Computed values

hybrid DFT (HSE06) run on In4BiS3 (space group I4/mmm, tetragonal), at 1.5 GPa finished: computed band gap = 0.0 eV
DFT (LDA) run on Pb6S2SeTe3 (space group C2/m) finished: computed band gap = 0.5 eV
HSE06+D3(BJ) run on In4PbGe3Te4 (space group Pm, monoclinic) finished: computed band gap = 0.2 eV
optB86b-vdW run on C8H6O4S2W (space group P-1, triclinic), at 3 GPa finished: computed band gap = 1.7 eV
DD-r2SCANH run on C18H8N4O2 (space group C2/m, monoclinic), at 1 GPa finished: computed band gap = 3.7 eV
DFT (r2SCAN) run on Sn2Zr2O (space group P4/mmm, tetragonal) finished: computed band gap = 0.0 eV
optB88-vdW run on TaNb3AsP3 (space group Cm, monoclinic), at 5 GPa finished: computed band gap = 0.0 eV
hybrid DFT (HSE06) run on MgHgMn2Te4 (space group R3m) (remark: not the ground state) finished: computed band gap = 1.2 eV
hybrid DFT (HSE06) run on GeSc4Se7 (space group P-3m1) finished: computed band gap = 1.6 eV
rVV10 run on PbSnS2 (space group Amm2, orthorhombic) finished: computed band gap = 0.6 eV; vs lab value: PbSnS2 (Pnma): optical gap 1.05 eV
MS2 run on TaNbS (space group P4mm, tetragonal) finished: computed band gap = 0.0 eV
DD-RSH-CAM run on Ba2PbWO6 (space group C2/m) finished: computed band gap = 3.3 eV